Calculated properties

GaInNSb [P3m1]; SevenNet-0 (machine-learned potential) (remark: doubtful: it relaxed to a cell whose proportions differ from the given one's by over 8%); average volume per atom: 22 Å³ per atom
Ag2BrF [Pmmn]; PET-MAD-S 1.6 (machine-learned potential); average volume per atom: 19 Å³ per atom
Ag2CuSn [Pmm2]; SevenNet-l3i5 (machine-learned potential); average volume per atom: 18 Å³ per atom
Au2Sc [I4/mmm]; DFT (PBE); mass per unit volume: 12.98 g/cc; mean nearest-neighbor separation: 2.885 Å; a: 3.567 Å; lattice parameter c: 8.825 Å; average Sc-site bond length (10 nearest neighbors): 2.918 Å [measured: a = 3.508, c = 8.725 Å (MoSi2 type)]